Calculated properties

With r2SCAN, we obtain for perovskite KCuF3 [I4/mcm] a cohesive energy (Ec) of 3.87 eV/atom.
Calculations on SrAl2O4 [P21] with r²SCAN+rVV10 yield a cohesive energy (Ec) of 6.33 eV/atom.
With r2SCAN, we obtain for rock-salt ZrN [Fm-3m] a cohesive energy (Ec) of 7.18 eV/atom. Experiment gives it a cohesive energy of 7.48 eV per atom (NaCl type).
Calculations on 1T-TiS2 with r²SCAN+rVV10 yield a cohesive energy (Ec) of 5.20 eV/atom. In experiments on it, the cohesive energy is 4.94 eV per atom (heats of formation).
Calculations on Ba2TiGe2O8 [No. 35] with r²SCAN+rVV10 yield a cohesive energy (Ec) of 5.84 eV/atom.
Calculations on Bi2Mo2O9 [No. 14] with r2SCAN yield a cohesive energy (Ec) of 5.04 eV/atom.
Calculations on ZrSiS [No. 129] with r2SCAN yield a cohesive energy (Ec) of 5.79 eV/atom.
With r2SCAN, we obtain for Tl4Nb2S11 [No. 2] a cohesive energy (Ec) of 3.81 eV/atom.
Calculations on vysotskite (PdS) [No. 84] with r2SCAN yield a cohesive energy (Ec) of 3.99 eV/atom. Experimentally, PdS (P42/m) has a cohesive energy of 3.8 eV per atom.
Calculations on V6O13 [C2/m] with r2SCAN yield a cohesive energy (Ec) of 6.01 eV/atom.
Calculations on Ba2GdInSe5 [No. 36] with r2SCAN yield a cohesive energy (Ec) of 4.49 eV/atom.
Calculations on zircon-type YAsO4 with r²SCAN+rVV10 yield a cohesive energy (Ec) of 5.81 eV/atom.
Calculations on L12 YPd3 with r²SCAN+rVV10 yield a cohesive energy (Ec) of 5.30 eV/atom.
Calculations on Rb2CuCl4 [No. 64] with r²SCAN+rVV10 yield a cohesive energy (Ec) of 3.27 eV/atom.
Calculations on Ba4B11O20F [Cmc21] with r2SCAN yield a cohesive energy (Ec) of 6.62 eV/atom.
With r2SCAN, we obtain for diopside (CaMgSi2O6) [C2/c] a cohesive energy (Ec) of 6.21 eV/atom.
With r2SCAN, we obtain for Ni31Si12 [No. 150] a cohesive energy (Ec) of 5.12 eV/atom.
Calculations on α-LiFePO4 with r²SCAN+rVV10 yield a cohesive energy (Ec) of 5.32 eV/atom.
Calculations on cotunnite (PbCl2) [Pnma] with r2SCAN yield a cohesive energy (Ec) of 3.18 eV/atom. When it is measured, the cohesive energy is 2.74 eV per atom (heats of formation).
Calculations on tetragonal AgInSe2 with r2SCAN yield a cohesive energy (Ec) of 3.12 eV/atom. Experimentally, AgInSe2 (I-42d) has a cohesive energy of 3.122 eV per atom (heat of atomization).
Calculations on rock-salt RbI with r2SCAN yield a cohesive energy (Ec) of 2.72 eV/atom. Measurements on it find a cohesive energy of 2.7 eV per atom.
Calculations on LiN3 [C2/m] with r2SCAN yield a cohesive energy (Ec) of 4.15 eV/atom.
With r²SCAN+rVV10, we obtain for BaMnO3 [P63mc] a cohesive energy (Ec) of 5.54 eV/atom.
Calculations on SrBi2O6 [No. 162] with r2SCAN yield a cohesive energy (Ec) of 4.06 eV/atom.
Calculations on GdAg2 [No. 139] with r²SCAN+rVV10 yield a cohesive energy (Ec) of 3.79 eV/atom.
With r²SCAN+rVV10, we obtain for Na2Ti2As2O [No. 139] a cohesive energy (Ec) of 4.46 eV/atom.
Calculations on hexagonal close-packed Tc with r2SCAN yield a cohesive energy (Ec) of 6.26 eV/atom. In experiments on Tc (P63/mmc), the cohesive energy is 649 kJ/mol, or 6.73 eV per atom (hcp, heat of atomization at 298 K).
Calculations on rock-salt KH with r2SCAN yield a cohesive energy (Ec) of 1.88 eV/atom. When KH (Fm-3m) is measured, the cohesive energy is 88 kcal/mol (atomization energy per formula unit).
With r²SCAN+rVV10, we obtain for B4C [No. 8] a cohesive energy (Ec) of 6.71 eV/atom. In experiments on B4C (R-3m), the cohesive energy is 3020 kJ/mol.
With r2SCAN, we obtain for orthorhombic K3SbS4 a cohesive energy (Ec) of 3.19 eV/atom.
Calculations on LiClO4 [No. 62] with r²SCAN+rVV10 yield a cohesive energy (Ec) of 3.09 eV/atom.
Calculations on Na6Si3OS8 [No. 14] with r2SCAN yield a cohesive energy (Ec) of 3.98 eV/atom.